First-principles data

Task: estimate the r2SCAN+rVV10 result for AmCs₂Cl₈ (C2/m).
Answer: theoretical minimum vertical gap between the valence and conduction bands 0.95 eV and theoretical electronic band gap Eg with SOC included 0.84 eV

Task: estimate the DFT (r2SCAN) result for V₂SnSrO₈ (P-3m1).
Answer: ab-plane hole mass 1.5 m₀

Task: estimate the DFT (r2SCAN) result for MgNiAl4 (Pmma).
Answer: mean atomic volume 16.1 Å³/atom

Q: What does r2SCAN+rVV10 shifted to the HSE06 gap give for Cs4V2Se7 (C2/m)?
A: The static refractive index n(0) is 2.50, the high-frequency dielectric constant ε∞ is 6.23, the refractive index n (λ = 589 nm) is 2.31, the double refraction at long wavelengths is 0.224, the optical anisotropy Δn (589 nm) is 1.458 and the threshold energy for direct absorption of 1 per micrometer is 1.50 eV.

Q: What does DFT (r2SCAN) give for CrFe3 (Cmmm)?
A: The Cr 3d partial density of states at the Fermi level per eV per Cr atom is 0.90 and the Fe 3d partial density of states at the Fermi level per eV per Fe atom is 0.42.

Q: What does hybrid DFT (HSE06) give for Tl₃B₃S₁₀ (P-1)?
A: The theoretical minimum vertical gap between the valence and conduction bands is 2.80 eV, the theoretical electronic band gap Eg with SOC included is 2.58 eV and the theoretical smallest same-k valence-to-conduction gap with SOC is 2.66 eV.

Task: estimate the DFT (r2SCAN) result for PtCaO₃ (Pnma).
Answer: formation energy per atom -1.74 eV per atom

Q: What does hybrid DFT (HSE06) give for BaNH (Cmcm)?
A: The theoretical energy gap is 2.37 eV.